| Crystal | Symmetry | Functional | avg. NN distance at the Hg site (6 neighbors) [angstrom] |
|---|---|---|---|
| ordered HgS0.4Se0.2Te0.4 | #12 | r2SCAN | 2.917 |